Computed values

Ga1 Ru1 Y5 in P-1 | r2SCAN | calculated density: 5.33 g/cm³ | energy above the lowest-energy combination of other phases: 27 meV per atom | cohesive energy of the solid: 4.62 eV/atom | DOS at the Fermi level: 0.84 per eV per atom